First-principles data

With LDA, we obtain for Zn2AlIn3O8 (space group R-3m) (remark: doubtful: it includes the strain energy of another functional's geometry) a ΔH<sub>mix</sub> relative to ZnAl<sub>2</sub>O<sub>4</sub> (Fd-3m) and ZnIn<sub>2</sub>O<sub>4</sub> (Fd-3m) of 50.76 meV per atom.